We ran ωB97M-V//r2SCAN+rVV10 on the ligand transfer F* + BCl3 → Cl* + BFCl2, which hands Cl to a top Al atom (originally bonded to 3 O and 3 F; already with 2 Cl in place of as many F) on (0001) surface of fluorinated α-Al2O3, 15.3 F atoms/nm² (1.37 nm² cell) (remark: not checked against measurements; a surface atom is also pulled from its site; the product has a lower form) and found that its reaction energy at infinite separation of both reactants and products is 1.25 eV and its E_des of the gaseous product is 0.12 eV.
When the reaction Si2H6(g) → SiH3* + SiH3* (dissociative adsorption; SiH3 goes to the C atom and SiH3 to the Si atom) at an atom of a step's edge and a top atom bonded to it (bare Si and bare C) on H-precovered 4H-SiC(000-1) surface with bilayer steps, bare only where the reaction needs open sites (2.62 nm² cell) is calculated with ωB97M-V//r2SCAN+rVV10 (remark: not checked against measurements; other bonds change too; the product isn't quite the equation's), the overall reaction energy, from the separated reactants to the product is -1.81 eV.
When SiCl2I2(ads) → SiClI2(ads) + Cl(ads) on Si-terminated CoSi2(111) is calculated with optB88-vdW//rev-vdW-DF2 (remark: not checked against measurements), the reaction energy relative to isolated adsorbed species, without coadsorbate interactions is -0.80 eV.
When CH3NCH2(ads) → CH3NCH(ads) + H(ads) on Si-terminated Mo3Si(110) is calculated with optB88-vdW//rev-vdW-DF2 (remark: not checked against measurements), the reaction energy relative to isolated adsorbed species, without coadsorbate interactions is 0.46 eV.
When the reaction SiCl* → Cl* + Si* on Ni-terminated δ-Ni2Si(100) (axes b < a < c) is calculated with RPBE//rev-vdW-DF2 (remark: not checked against measurements; the surface itself rearranges), the reaction energy relative to isolated adsorbed species, without coadsorbate interactions is 0.03 eV.
We ran rev-vdW-DF2 on F loss from SiHF* to give SiH* and F* on Si-terminated C49-TiSi2(021) (a axis shortest, b axis longest) (remark: not checked against measurements) and found that its reaction energy relative to isolated adsorbed species, without coadsorbate interactions is -0.27 eV.
When the reaction PhEt* + O* → cyclo[C(CHCH3)CHCHCHCHCH]* + OH* on Ru(0001) (PhEt: ethylbenzene) is calculated with r2SCAN+rVV10//rev-vdW-DF2 (remark: not checked against measurements), the reaction energy relative to isolated adsorbed species, without coadsorbate interactions is 0.09 eV.
When the formation of C* and OH* from CH* and O* on the Mo(111) facet is calculated with RPBE//rev-vdW-DF2 (remark: not checked against measurements), the reaction energy relative to isolated adsorbed species, without coadsorbate interactions is 0.40 eV.
When the reaction Rh(CH2CHCH2)(CO)2* → Rh(CH2CHCH)(CO)2* + H* on Rh(211) is calculated with r2SCAN+rVV10//rev-vdW-DF2 (remark: this method puts whole depositions too far uphill; the slab's lower magnetic state isn't used), the reaction energy relative to isolated adsorbed species, without coadsorbate interactions is -0.14 eV.
When the etch step (*Si)SiBr3 + HBr(g) → *SiH + SiBr4(g) (HBr breaking the last Si-Si back bond; once the site has reacted with 2 HBr) on Si(100)-(2×1), with one H on each dimer atom (1.18 nm² cell) is calculated with r2SCAN+rVV10 (remark: not checked against measurements; may include the relief of strain in an etched pit), the energy of reaction for infinitely separated reactants and products is -0.91 eV, the energy of the adsorbed products relative to the separated reactants is -1.32 eV and the desorption energy of the gas-phase product is 0.41 eV.
We ran RPBE//rev-vdW-DF2 on CNC* → CN* + C* on Co(0001) (remark: not checked against measurements) and found that its reaction energy relative to isolated adsorbed species, without coadsorbate interactions is -0.54 eV.
We ran r2SCAN+rVV10//rev-vdW-DF2 on the reaction Ti(N(CH3)2)(NH)* → Ti(N(CH3)2)N* + H* on N/Ti-terminated TiN(100) (remark: this method puts whole depositions too far uphill) and found that its reaction energy relative to isolated adsorbed species, without coadsorbate interactions is 0.74 eV.
We ran RPBE//rev-vdW-DF2 on the decomposition of adsorbed SiBr2I2 to adsorbed SiBr2I and adsorbed I on the silicon-terminated (10-11) face of hexagonal MoSi2 (remark: not checked against measurements; the surface itself rearranges) and found that its reaction energy relative to isolated adsorbed species, without coadsorbate interactions is -0.76 eV.
We ran HSE06-D3(BJ)//r2SCAN+rVV10 on the reaction Ru(C6H6)(chd·H)* + H2 → RuH(C6H6)(chd·H)* + H* (with that H on an atom that held the fragment, and then RuC12H16 leaves to the gas) on amorphous SiO2 with 4.1 OH per nm², carrying the product of O-H* + Ru(C6H6)(chd) → O-Ru(C6H6)(chd·H)* (1.45 nm² cell) (remark: not checked against measurements; one patch of a glass that a learned potential made; the precursor's own reaction is doubtful; the reference surface relaxed to a lower form; the slab has a lower form) and found that its final-state energy with products adsorbed, relative to reactants at infinite separation is -0.27 eV, its reaction energy including product desorption, relative to the separated reactants is 1.10 eV and its by-product desorption energy is 1.37 eV.
When the reaction O-H* + O-Si(SiCl3)Cl2* → (O)2Si(SiCl3)Cl* + HCl (later ligand exchange; following O-H* + Si2Cl6 → O-Si(SiCl3)Cl2* + HCl; the grafted Si is bonded to one O of the surface; SiCl3 = trichlorosilyl) on amorphous InGaZnO4 with 6.9 OH groups per square nanometer (1.16 nm² cell) is calculated with RPBE//r2SCAN+rVV10 (remark: not checked against measurements; may be largely strain; one patch of a glass that a learned potential made), the reaction energy ΔEr to the isolated products is 0.08 eV, the ΔE_rxn (adsorbed products, before desorption) is -0.04 eV and the product desorption energy is 0.12 eV.
We ran rev-vdW-DF2 on the reaction NH3* + Cl* → NH2* + HCl* on Si-terminated ZrSi2(021) (axes c < a < b) (remark: not checked against measurements) and found that its reaction energy relative to isolated adsorbed species, without coadsorbate interactions is 0.92 eV.
We ran HSE06-D3(BJ)//r2SCAN+rVV10 on the reaction [C4H9S]* + HfCl4 → Cl* + [C4H9S]HfCl3 at a full inhibitor layer of butanethiol (bound by BuSH + OH* → C4H9S* + H2O; 2.7 per nm²) on amorphous TiO2 surface bearing 4.1 OH groups per nm² (1.46 nm² cell) (remark: not checked against measurements; one patch of a glass that a learned potential made) and found that its reaction energy including product desorption, relative to the separated reactants is 0.61 eV.
We ran RPBE//rev-vdW-DF2 on the reaction CH3CCH* → CH3CC* + H* on Al-terminated Al3Ta(110) (remark: not checked against measurements) and found that its reaction energy relative to isolated adsorbed species, without coadsorbate interactions is 0.59 eV.
When the reaction O-H* + Hf(NO3)4 → O-Hf(NO3)3* + HNO3 on amorphous Ta2O5 surface bearing 4.7 OH groups per nm² (1.27 nm² cell) is calculated with rev-vdW-DF2//r2SCAN+rVV10 (remark: not checked against measurements; one patch of a glass that a learned potential made; the slab has a lower form), the final-state energy with products adsorbed, relative to reactants at infinite separation is -0.89 eV, the reaction energy including product desorption, relative to the separated reactants is -0.75 eV and the by-product desorption energy is 0.14 eV.
We ran r2SCAN on r2SCAN+rVV10 geometries on the reaction Si-N + HF → Si-F + H-N of one molecule with one Si-N bond in a-Si4O5N2 (at one 1.84 Å bond picked for a low product, with the attacked Si bonded to 3 O and 1 N, and the leaving N to 3 Si at angles of 110° and 142° to the bond) (remark: the same calculation in r2SCAN+rVV10 missed its lab check on reaction energies; a learned potential made the glass) and found that its energy of the product minus that of the free molecule plus the empty glass is -2.79 eV.
We ran rev-vdW-DF2 on the reaction Ni(acac)* → Ni* + acac* on Ni(111) (acac: acetylacetonate) (remark: this method puts whole depositions too far uphill) and found that its reaction energy relative to isolated adsorbed species, without coadsorbate interactions is 0.36 eV.
When the reaction Cl* + BuSH → SBu* + HCl (BuSH = butanethiol) on (-111) facet of monoclinic HfO2 bearing 2.3 terminal and 6.9 bridging chlorine atoms per square nanometer (1.31 nm² cell) is calculated with r2SCAN+rVV10 (remark: not checked against measurements; includes the strain of a crowded layer), the final-state energy with products adsorbed, relative to reactants at infinite separation is 0.14 eV, the reaction energy including product desorption, relative to the separated reactants is 0.51 eV and the by-product desorption energy is 0.37 eV.
We ran rev-vdW-DF2 on the dissociation of adsorbed AlH(CH3)F into adsorbed AlHF and CH3 on the Al-terminated RuAl(100) surface (remark: this method puts whole depositions too far uphill) and found that its reaction energy relative to isolated adsorbed species, without coadsorbate interactions is 0.63 eV.
When the reaction RuO4 → RuO4 (which only trades O with the surface, and is left with no bond to it) on native oxide of tungsten, modeled as amorphous WO3 with 4.1 OH per nm² (1.46 nm² cell) is calculated with HSE06-D3(BJ)//r2SCAN+rVV10 (remark: not checked against measurements; a product has no bond to the surface, and might desorb; one patch of a glass that a learned potential made), the final-state energy with products adsorbed, relative to reactants at infinite separation is -0.62 eV.
We ran optB88-vdW//rev-vdW-DF2 on CH4* → CH3* + H* on Ir(111) precovered with 5.8 CH3C/nm² (1.03 nm² cell) (remark: not checked against measurements) and found that its reaction energy relative to isolated adsorbed species, without coadsorbate interactions is 0.25 eV.
When decomposition of adsorbed CHOH to adsorbed CH and adsorbed OH on Al/Ir-terminated IrAl(110) is calculated with optB88-vdW//rev-vdW-DF2 (remark: not checked against measurements), the reaction energy relative to isolated adsorbed species, without coadsorbate interactions is -0.20 eV.
We ran RPBE//rev-vdW-DF2 on SiHN(CH3)2* dissociation to N(CH3)2* + SiH* on Si-terminated WSi2(112) (tetragonal phase) (remark: not checked against measurements; the surface itself rearranges) and found that its reaction energy relative to isolated adsorbed species, without coadsorbate interactions is -0.23 eV.
When the reaction RuCpEt(CO)2 → Ru(C5H5)Et(CO)* + CO (RuCpEt(CO)2 = dicarbonyl(cyclopentadienyl)(ethyl)ruthenium) on amorphous Si3N4 surface with 4.3 NH2 nm⁻² and 4.3 NH nm⁻² (1.16 nm² cell) is calculated with ωB97M-V//r2SCAN+rVV10 (remark: not checked against measurements; its edge-sharing tetrahedra may be unusually reactive; one patch of a glass that a learned potential made; the slab has a lower form), the final-state energy with products adsorbed, relative to reactants at infinite separation is 0.01 eV, the reaction energy including product desorption, relative to the separated reactants is 0.30 eV and the by-product desorption energy is 0.29 eV.
When the reaction Ti(CH3)Cl2* + AlH3Cl* → TiH(CH3)Cl2* + AlH2Cl* on Al-terminated γ-TiAl(110) is calculated with RPBE//rev-vdW-DF2 (remark: this method puts whole depositions too far uphill; may include the slab's own magnetism; a bond is so stretched that an adsorbate may be little more than its pieces), the reaction energy relative to isolated adsorbed species, without coadsorbate interactions is -0.21 eV.
When CH2CHCHC(ads) → CHCHCHC(ads) + H(ads) on the W(110) surface is calculated with r2SCAN+rVV10//rev-vdW-DF2 (remark: not checked against measurements), the reaction energy relative to isolated adsorbed species, without coadsorbate interactions is -0.91 eV.
We ran r2SCAN+rVV10//rev-vdW-DF2 on the dissociation of adsorbed CHOH into adsorbed CH and OH on the Si-terminated NiSi2(111) surface (remark: not checked against measurements) and found that its reaction energy relative to isolated adsorbed species, without coadsorbate interactions is -1.24 eV.
We ran optB88-vdW//rev-vdW-DF2 on the reaction (Cp)* → CHCHCHCHCH* on Al/Rh-terminated RhAl(110) (remark: not checked against measurements) and found that its reaction energy relative to isolated adsorbed species, without coadsorbate interactions is 0.94 eV.